We ran rev-vdW-DF2//r²SCAN+rVV10 on the reaction Hf* + 4 F* + 3 HNMe2(g) → Hf vacancy + HfF(NMe2)3(g) + 3 HF(g) at a top Hf atom (originally bonded to 6 F) on HfF4(100) facet (surface unit cell of 1.52 nm²) (remark: r2SCAN+rVV10 missed its lab check on which materials etch) and found that its overall reaction energy per atom removed is 6.00 eV.
When the reaction Hf* + 4 F* + 4 SiH4(g) → Hf vacancy + HfH4(g) + 4 SiH3F(g) at a top Hf atom (originally bonded to 5 F and 1 O) on amorphous HfO2 with 6.7 F per nm² (1.19 nm² cell) is calculated with RPBE//r²SCAN+rVV10 (remark: r2SCAN+rVV10 missed its lab check on which materials etch; one patch of a glass that a learned potential made; the surface is metastable, as it has a lower form), the overall reaction energy per atom removed is 6.56 eV.
We ran rev-vdW-DF2//r²SCAN+rVV10 on the reaction Al* + 3 F* + 3 HCOOH(g) → Al(HCOO)3(g) + 3 HF(g) at the added Al atom (originally bonded to 5 F) on α-AlF3(01-12) plus one AlF3 unit (surface unit cell of 1.92 nm²) (remark: r2SCAN+rVV10 missed its lab check on which materials etch) and found that its overall reaction energy per atom removed is 2.87 eV.
When the reaction Al* + 3 F* + HCOOH(g) → Al vacancy + AlF2(HCOO)(g) + HF(g) at a top Al atom (originally bonded to 2 O and 2 F) on F-covered amorphous Al2O3 (7.2 F atoms/nm²) (surface unit cell of 1.11 nm²) is calculated with ωB97M-V//r²SCAN+rVV10 (remark: r2SCAN+rVV10 missed its lab check on which materials etch; one patch of a glass that a learned potential made; the surface is metastable, as it has a lower form), the overall reaction energy per atom removed is 2.82 eV.